## tetragonal Ba₂SnO₂Se₂ (space group I4/mmm)
r2SCAN results
mean vibrational wavenumber of the Ba sublattice: 100 cm-1
mean vibrational wavenumber of the Sn sublattice: 153 cm-1
mean vibrational wavenumber of the O sublattice: 277 cm-1
mean vibrational wavenumber of the Se sublattice: 138 cm-1

## Heusler DyAg₂In
r2SCAN results
mean vibrational wavenumber of the Dy sublattice: 100 cm-1
mean vibrational wavenumber of the Ag sublattice: 86 cm-1
mean vibrational wavenumber of the In sublattice: 102 cm-1

## orthorhombic PrPtAl (space group Pnma)
r2SCAN results
mean vibrational wavenumber of the Pr sublattice: 106 cm-1
mean vibrational wavenumber of the Pt sublattice: 86 cm-1
mean vibrational wavenumber of the Al sublattice: 238 cm-1

## hexagonal Y₃CuSnS₇ (space group P6₃)
r2SCAN results
mean vibrational wavenumber of the Y sublattice: 130 cm-1
mean vibrational wavenumber of the Cu sublattice: 138 cm-1
mean vibrational wavenumber of the Sn sublattice: 149 cm-1
mean vibrational wavenumber of the S sublattice: 242 cm-1

## HfMoP (space group P-62m)
r2SCAN results
mean vibrational wavenumber of the Hf sublattice: 127 cm-1
mean vibrational wavenumber of the Mo sublattice: 215 cm-1
mean vibrational wavenumber of the P sublattice: 336 cm-1

## monoclinic YMnTe₃ (space group P2₁/m)
r²SCAN+rVV10 results
mean vibrational wavenumber of the Y sublattice: 119 cm-1
mean vibrational wavenumber of the Mn sublattice: 145 cm-1
mean vibrational wavenumber of the Te sublattice: 94 cm-1

## monoclinic La₂Ni₂O₅ (space group C2/c)
r²SCAN+U results
mean vibrational wavenumber of the La sublattice: 127 cm-1
mean vibrational wavenumber of the Ni sublattice: 254 cm-1
mean vibrational wavenumber of the O sublattice: 390 cm-1

## orthorhombic Zr₂SeS₃ (space group Pmn2₁)
r²SCAN+rVV10 results
mean vibrational wavenumber of the Zr sublattice: 153 cm-1
mean vibrational wavenumber of the Se sublattice: 150 cm-1
mean vibrational wavenumber of the S sublattice: 249 cm-1